1. amorphous InGaZnO_x (In/Ga/Zn molar ratio 1/1/4), Ga atom (with a share of the trapped electrons; neighbours O at 1.89, 1.92 and 1.92 Å; nearest metal Zn at 2.57 Å; 1.57 Å from the defect) at an O vacancy (charge 0; the missing O was bonded to 1 In, 1 Ga and 2 Zn; nearest metals Ga at 1.6 Å, Zn at 1.7 Å, In at 2.1 Å, Zn at 2.6 Å and Ga at 3.3 Å): HSE06 ΔSCF on r2SCAN geometries (remark: not checked against measurements; a learned potential made the glass) core-level Ga 2p binding-energy shift (relative to its element's mean in the defect-free film) -0.39 eV
2. amorphous Ga-Zn oxide (Ga:Zn = 1:1), Ga atom (with a share of the trapped electrons; neighbours O at 1.87, 1.91 and 1.93 Å; nearest metal Ga at 2.49 Å; 2.54 Å from the defect) at interstitial H (charge -1; as a hydroxyl; nearest metals Ga at 2.5 Å, Zn at 2.6 Å, Zn at 2.8 Å, Zn at 2.8 Å and Ga at 3.1 Å): LAK ΔSCF on r2SCAN geometries (remark: not checked against measurements; a learned potential made the glass; metals trap two of the electrons; includes a lasting rearrangement of the glass; without the cell's charged background, about 0.2 eV higher per unit of positive charge) core-level Ga 2p binding-energy shift (relative to its element's mean in the defect-free film) -0.51 eV
3. amorphous InGaZnO_x (In/Ga/Zn molar ratio 1/2/1), nearest metal to an H on metal at an O vacancy holding two H (charge 0): HSE06 ΔSCF on r2SCAN geometries (remark: not checked against measurements; a learned potential made the glass; some sites include a lasting rearrangement of the glass) core-level Ga 2p binding-energy shift (relative to its element's mean in the defect-free film, mean over 9 sites where that is Ga) -0.08 eV, core-level Ga 2p binding-energy shift (relative to its element's mean in the defect-free film, lowest of 9 sites where that is Ga) -0.44 eV, core-level Ga 2p binding-energy shift (relative to its element's mean in the defect-free film, highest of 9 sites where that is Ga) 0.28 eV, scatter (1σ) of the core-level Ga 2p binding-energy shift (over 9 sites where that is Ga) 0.24 eV, core-level Ga 2p binding-energy shift (relative to its element's mean in the defect-free film, mean over the 5 sites where it's bonded to 3 O and 1 H) -0.02 eV, core-level Ga 2p binding-energy shift (relative to its element's mean in the defect-free film, mean over the 4 sites where it's bonded to 4 O and 1 H) -0.16 eV
4. amorphous In-Ga-Zn oxide (In:Ga:Zn = 3:2:1), Ga atom (neighbours O at 1.98, 2.01, 2.03, 2.07 and 2.32 Å; H at 1.59 Å; nearest metal In at 3.20 Å; 1.59 Å from the defect) at interstitial H (charge -1; as H on metal; nearest metals Ga at 1.6 Å, Ga at 2.9 Å, In at 3.0 Å, Zn at 3.5 Å and Ga at 3.5 Å): HSE06 ΔSCF on r2SCAN geometries (remark: not checked against measurements; a learned potential made the glass; usually not the lowest form at this charge; without the cell's charged background, about 0.2 eV higher per unit of positive charge) core-level Ga 2p binding-energy shift (relative to its element's mean in the defect-free film) -0.48 eV